First-principles data

Task: estimate the PBEsol ΔSCF on r²SCAN geometries result for the point defect Tiᵢ in monoclinic hafnia in P2₁/c (charge +2, atom: Hf with 7 O at 2.07 to 2.25 Å and 1 Ti at 2.53 Å, 2.5 Å from the defect) (remark: such values missed their lab check, which had only other elements; the ground state's spin is unsure; the frozen core may make Hf's shifts 10 to 20% too large; less sure, as charge may have moved towards the hole).
Answer: core-level Hf 4f binding-energy shift (relative to the perfect crystal) -0.40 eV

Task: estimate the PBEsol ΔSCF on HSE06 geometries result for a Hf atom (bonded to 6 O at 1.95 to 2.23 Å and 1 H at 2.43 Å; bonded to the added H; 1.1 Å into the monoclinic HfO2 from the interface) at interstitial H (charge -1; 0.8 Å into the amorphous SiO2 from the interface) in a stack of m-phase HfO₂(001) on an amorphous SiO₂ layer (remark: atoms' shifts narrowly missed their lab check; one small model of the interface; the frozen core made Hf's shifts 21% too large in test molecules).
Answer: core-level Hf 4f binding-energy shift (relative to the same atom without the defect) -0.39 eV, initial-state part of the Hf 4f shift (relative to the same atom without the defect) -0.33 eV and final-state (screening) part of the Hf 4f shift (relative to the same atom without the defect) -0.06 eV

Task: estimate the PBEsol ΔSCF on r²SCAN geometries result for Oᵢ–Oᵢ in HZO in Pc (polar orthorhombic phase, Hf and Zr in alternate (001) planes, charge +2, on the O site with 2 Hf at 2.04 to 2.13 Å and 1 Zr at 2.17 Å and the O site with 2 Zr at 2.04 to 2.16 Å and 1 Hf at 2.13 Å, atom: Hf with 8 O at 2.01 to 2.69 Å, 2.1 Å from the defect) (remark: such values missed their lab check, which had only other elements; the frozen core may make Hf's shifts 10 to 20% too large).
Answer: core-level Hf 4f binding-energy shift (relative to the perfect crystal) 0.32 eV

Q: What does PBEsol ΔSCF on HSE06 geometries give for a Hf atom (bonded to 6 O at 2.01 to 2.14 Å; 1.6 Å into the orthorhombic HfO2 from the interface) in a stack of orthorhombic HfO₂(100) film on an amorphous Al₂O₃ substrate (remark: atoms' shifts narrowly missed their lab check; one small model of the interface; the frozen core made Hf's shifts 21% too large in test molecules)?
A: The core-level Hf 4f binding-energy shift (relative to the mean line inside the orthorhombic HfO2) is -0.28 eV, the initial-state part of the Hf 4f shift (relative to the mean line inside the orthorhombic HfO2) is -0.43 eV and the final-state (screening) part of the Hf 4f shift (relative to the mean line inside the orthorhombic HfO2) is 0.15 eV.

Task: estimate the PBEsol ΔSCF on r²SCAN geometries result for a Hf atom (bonded to 7 O at 2.07 to 2.38 Å and 1 F at 2.61 Å; bonded to the added F; 3.4 Å into the amorphous HfO2 from the electrode's outer plane) at F on O's site (1.9 Å into the amorphous HfO2 from the electrode's outer plane) in a stack of amorphous HfO₂ film with TiN(001) top and bottom electrodes and 5.2 × 10¹⁴ cm⁻² of extra oxygen (remark: atoms' shifts narrowly missed their lab check; one small model of the interface; the stack has a lower, rebuilt form; the shift's zero is unsure by a few tenths of an eV; the frozen core made Hf's shifts 21% too large in test molecules).
Answer: core-level Hf 4f binding-energy shift (relative to the mean line 3 to 5.5 Å from the metal in the amorphous HfO2 without the defect) 0.66 eV, initial-state part of the Hf 4f shift (relative to the mean line 3 to 5.5 Å from the metal in the amorphous HfO2 without the defect) 0.88 eV and final-state (screening) part of the Hf 4f shift (relative to the mean line 3 to 5.5 Å from the metal in the amorphous HfO2 without the defect) -0.22 eV